[r²SCAN+rVV10] Co/1T-HfS₂ monolayer (single adatom), unreacted with the surface (remark: this method missed its lab check): energy gain on adsorption of an isolated atom, E(slab) + E(free atom) − E(adatom/slab) = 3.54 eV
[HSE06 on r²SCAN+rVV10 geometries] polar orthorhombic (Pca21) ZrO₂ with Ce on 12.5% of the cation sites, (111) film at 0% biaxial strain, one quasi-random Zr28Ce4O64 cell (remark: not checked against measurements): calculated bandgap (counting any defect levels) = 3.86 eV
[r²SCAN + transition-state theory] H interstitial in 1:3:6 (In:Ga:Zn) amorphous In-Ga-Zn oxide, 154-atom sample no. 6 (remark: a learned potential made the glass; the activation energy is too high, to judge by measurements): trap-limited defect diffusivity at 100 °C as log10(D in cm²/s), EF at the CBM, trapping in charge state -1 = -13.5, trap-limited defect diffusivity at 200 °C as log10(D in cm²/s), EF at the CBM, trapping in charge state -1 = -10.9, trap-limited defect diffusivity at 300 °C as log10(D in cm²/s), EF at the CBM, trapping in charge state -1 = -9.3, trap-limited defect diffusivity at 400 °C as log10(D in cm²/s), EF at the CBM, trapping in charge state -1 = -8.2
[r²SCAN] 3C polytype of SiC (F-43m) with tellurium substituting for 6.25% of the carbon at a dopant density of 3.0×10²¹ cm⁻³, periodic array of neutral dopants, at the undoped r2SCAN lattice, no spin-orbit coupling (remark: not checked against measurements): doping-induced valence band edge shift (aligned at the host cores) = 0.172 eV, VBM spectral weight = 77 %, percentage contribution of tellurium to the valence band maximum (VBM) = 21 %, host-core-aligned shift of the conduction band minimum (CBM) with doping = -0.395 eV, conduction-band-edge spectral weight after doping = 96 %, Te contribution to the conduction band minimum = 7.3 %
[rev-vdW-DF2] Ti(CH3NCH2)(N(CH3)2)Cl2 adsorbed on N/Ti-terminated TiN(100) (remark: this method missed its lab check): E_form (ref. Ti(s), CH₄(g), NH₃(g), HCl(g), H₂(g)) = -2.49 eV
[ωB97M-V//ωB97X-D3(BJ)] GeH₂F⁺ formation from gas-phase GeH₂F₂ (e⁻ + GeH₂F₂ → GeH₂F⁺ + F + 2e⁻) (remark: not checked against measurements): thermochemical onset at 0 K = 13.69 eV
[ωB97M-V//ωB97X-D3(BJ)] gaseous Ti(SH)3, name: tris(sulfanyl)titanium (remark: not checked against measurements; unsure, as CCSD(T) disagrees): vertical IP = 8.36 eV, adiabatic ionization energy (AIE) = 8.00 eV
[B2GP-PLYP-D3(BJ)//ωB97X-D3(BJ)] gas-phase ion-pair formation e⁻ + RhCp(CO)(NMe3) → Rh(CO)(NMe3)⁺ + Cp⁻ + e⁻ (remark: not checked against measurements; a ground state's spin is unsure): thermochemical onset at 0 K = 8.17 eV
[r²SCAN+rVV10+SOC] Sn on Hf's site in free-standing monolayer 1T-HfSe2 (remark: such values missed their lab check): (-/0) acceptor level above the valence band = 0.57 eV, (-/0) acceptor level below the conduction band = 0.21 eV, Fermi-level position of the 0/-1 charge-state transition, with the vacuum level as zero = -5.14 eV, (2-/-) double acceptor level above the valence band = 0.93 eV, (2-/-) double acceptor level below the conduction band = -0.15 eV, Fermi-level position of the -1/-2 charge-state transition, with the vacuum level as zero = -4.78 eV
[r²SCAN with HSE06 band edges] alpha-AlF3 (space group R-3c), As on Al's site (remark: an unsure finite-size correction; such peaks were too low in GaN): peak photon energy emitted if electron capture by the +2 charge state is radiative = 3.68 eV
[r²SCAN+rVV10] a-SiO₂ (4.1 OH/nm²), reaction O-H* + SiMe3Cl → O-SiMe3* + HCl (SiMe3Cl = chlorotrimethylsilane), 1.45 nm² cell (remark: one patch of a glass that a learned potential made; the slab has a lower form): lower bound on the imaginary frequency of the transition state = 127 cm^-1, ZPE correction to the transition-state energy, relative to the separated reactants = 0.01 eV
[HSE06] interstitial O near the interface of Si4O5N2 on Si(001), 5.0 Å into the amorphous Si4O5N2 from interface 2, bonded to 1 N + 1 Si at charge 0, bonded to 2 Si at charge -2, Fermi level at the VBM of Si, against O2 molecules (remark: one site in one model; not checked against measurements): formation energy, charge state 0 = -0.01 eV
[rev-vdW-DF2//r²SCAN+rVV10] bulk copper (space group Fm-3m), etch reaction Cu(s) + 2 HCl(g) + 2 pyridine(g) → CuCl2(py)2(g) + H2(g) (py = pyridine) (remark: only r2SCAN+rVV10 has a lab check's verdict): net reaction energy per atom removed = -0.62 eV
[ωB97M-V//ωB97X-D3(BJ)] gas-phase dissociation ZnMe(NHtBu)⁻ → Zn(NHtBu) + CH3⁻ (remark: not checked against measurements; the ion is at best metastable): E_diss at 0 K = 2.85 eV
[TASK on r²SCAN+rVV10 geometries] a shorted capacitor of polar (Pca21) Hf0.5Zr0.5O2 (111) between Ru(0001) electrodes, 6 cation planes thick, ordered alloy, hcp Ru strained to fit the film, abrupt single-domain model, polarization counted from cubic fluorite, with Nb in place of all the outermost cations and 1/2 O added for each outermost cation at its top interface, polarized toward the top interface (remark: not checked against measurements; the film became distorted at an interface): Φn(top interface) − Φn(stoichiometric top interface) = -0.22 eV
[r²SCAN on r²SCAN+rVV10 geometries] a-HfO₂ (6.7 OH/nm²), intact adsorbed AlCl3, coverage 0.84 per nm² (remark: one small patch, and a learned potential made the glass; a bond of the surface opens): ΔE_vac relative to the adsorbate-free surface = 0.71 eV
[HSE06 on r²SCAN geometries] amorphous In-Ga-Zn oxide (In:Ga:Zn = 3:1:2), O atom (bonded to 3 In; to 2 In and 1 Zn without the defect; 2.41 Å from the defect) at an O vacancy (charge +2; the missing O was bonded to 4 In; nearest metals In at 2.0 Å, In at 2.3 Å, In at 2.4 Å, In at 2.4 Å and Ga at 3.3 Å) (remark: such values missed their lab check; a learned potential made the glass; includes a lasting rearrangement of the glass): ¹⁷O QCC (C_Q) = 6.15 MHz
[r²SCAN on HSE06 geometries] wurtzite GaN (space group P6₃mc, No. 186), V_Ga-B_Ga, charge -1, spin 1, about C1 symmetry, nucleus: Ga with 4 N at 1.93 to 1.99 Å, 1.99 Å from the atom with the most spin: nuclear quadrupole coupling constant (NQCC) of gallium-69 = 16.9 MHz, Voronoi atomic spin population ρ = -0.009 electrons
[transition-state theory on RPBE with PBEsol's prefactor] a single Mo adatom on Ru(0001) with Mn in a quarter of its top layer (remark: not checked against measurements; the added element's arrangement is assumed): single-path hopping rate in the most favourable direction at 25 °C = 0.00028 s⁻¹, single-path hopping rate in the most favourable direction at 100 °C = 0.49 s⁻¹, single-path hopping rate in the most favourable direction at 250 °C = 2400 s⁻¹, single-path hopping rate in the most favourable direction at 400 °C = 270000 s⁻¹
[HSE06-D3//r²SCAN+rVV10] H₂S(ads) on a-Ta₂O₅, OH site density 4.7 /nm², coverage 0.79 per nm², intact (remark: not checked against measurements; one small patch, and a learned potential made the glass; the surface is metastable, as it has a lower form): electronic adsorption energy ΔE_ads, exothermic negative = -0.68 eV
[r²SCAN ΔSCF on r²SCAN+rVV10 geometries] H-terminated Si(100)-(2×1) (one H per dimer atom), C atom (in C5H3F6O2; bonded to H and 2 C) of reacted hexafluoroacetylacetone (enol) (turned into C5H3F6O2 (with H from the slab, on Si)), coverage 0.85 per nm² (remark: its lab check passed, but had no case like this; other products may be lower): C 1s core-electron binding energy (CEBE) from the adsorbate-free substrate's vacuum level on a scale anchored to one measured line = 289.47 eV
[transition-state theory on r²SCAN+rVV10] individual Al ad-atom on Al(111) whose topmost layer has one in four atoms replaced by Zn (remark: not checked against measurements; a lower route may have been missed; the added element's arrangement is assumed; the prefactor is assumed, and may be tenfold off): site-exchange rate per path with a top-layer atom, 25 °C = 2.5e+06 s⁻¹, site-exchange rate per path with a top-layer atom, 100 °C = 4.3e+07 s⁻¹, site-exchange rate per path with a top-layer atom, 250 °C = 1.1e+09 s⁻¹, site-exchange rate per path with a top-layer atom, 400 °C = 6.8e+09 s⁻¹
[harmonic transition-state theory on optB88-vdW//rev-vdW-DF2] BHF(ads) → BF(ads) + H(ads) on the Ir(211) surface (remark: the same calculation in rev-vdW-DF2 missed its lab check on barriers; the saddle is mainly another motion than the bond's breaking): log10 of the rate constant of the forward reaction in s⁻¹ at 200 °C = 12.5, log10 of the rate constant of the forward reaction in s⁻¹ at 300 °C = 12.5, log10 of the rate constant of the forward reaction in s⁻¹ at 400 °C = 12.6, log10 of the backward rate constant in site⁻¹ s⁻¹ at 300 °C and unit coverages = 0.7
[r²SCAN with HSE06 band edges] ordered Sc₀.₁₂₅Al₀.₈₇₅N (space group Cm, No. 8), La_Al center, an ordered alloy, on the 2a site with 4 N neighbours at a mean 1.91 Å (remark: a charge may not be stable): lowest stable charge state = -1 e